Computed values

Mg₃NiPd₁₂ [P4/mmm, #123]; r2SCAN + spin-orbit coupling; magnetic anisotropy constant: 0.12 MJ/m³; magnetic anisotropy energy: 0.18 meV per magnetic atom; spin magnetisation: 0.10 T
BaCaSi₂ [Pmc2₁, #26]; r2SCAN meta-GGA; interband ε2 (3 eV): 14; interband ε2 (5 eV): 6.6